With PBE+D3(BJ), we obtain for HfZrCl8 [P2] a calculated VBM–CBM gap of 3.61 eV.
Calculations on TaNbO5 [Pmn2_1] (under biaxial strain of +0.75% in the (010) plane) with HSE06@PBE yield a calculated VBM–CBM gap of 3.90 eV.